Simulation summary

[HSE06 with spin–orbit coupling] cubic titanium disulfide (Fd3̄m, No. 227): 300 K conductivity-to-relaxation-time ratio (undoped) = 0.023 ×10¹⁸ per Ω m s, 600 K conductivity-to-relaxation-time ratio (undoped) = 0.49 ×10¹⁸ per Ω m s, 900 K conductivity-to-relaxation-time ratio (undoped) = 1.8 ×10¹⁸ per Ω m s
[r²SCAN+rVV10] rhombohedral francium gold bromide (Fr₂AuBr) (R3̄m, No. 166), 197Au Mössbauer parameters: gold quadrupole splitting Δ = 0.01 mm/s, V_zz(Au) = 0.136 ×10²¹ V/m², EFG asymmetry parameter η at the Au site = 0.00
[r²SCAN with spin–orbit coupling] MoPd12Sn3 (P4/mmm): Mo orbital moment for magnetization along the c axis = -0.014 μB, orbital magnetic moment of molybdenum with spins along the a axis = -0.020 μB
[r²SCAN shifted to the HSE06 gap] RbKF6 (C2/m): n at 589 nm along the indicatrix axis 42° from the crystallographic c axis = 1.29, n (λ = 589 nm, E at 44° to a) = 1.29, index of refraction along b at a wavelength of 589 nm = 4.39
[r²SCAN] orthorhombic Y2TiO5 (Pnma), neutral Ti vacancy, Ti-rich: formation enthalpy = 13.8 eV
[r²SCAN] Hf5TiFe4 (P4/mmm): cell volume per atom = 16 Å³ per atom
[HSE06 with spin–orbit coupling] rhombohedral yttrium indium selenide (YInSe₂) (R3̄m, No. 166): undoped conductivity σ along lattice vector a divided by scattering time τ at 600 K = 0.00011 ×10¹⁸ per Ω m s, undoped conductivity σ along lattice vector a divided by scattering time τ at 900 K = 0.0082 ×10¹⁸ per Ω m s, intrinsic c-axis conductivity per unit relaxation time (σ_c/τ) at T = 600 K = 0.00022 ×10¹⁸ per Ω m s, intrinsic c-axis conductivity per unit relaxation time (σ_c/τ) at T = 900 K = 0.015 ×10¹⁸ per Ω m s
[r²SCAN] CoNi2Pt (P4/mmm): V_zz(Co) = 2.56 ×10²¹ V/m², modulus of the cobalt nuclear quadrupole coupling e²Qq/h = 26.0 MHz, highest-frequency Co NQR line = 5.58 MHz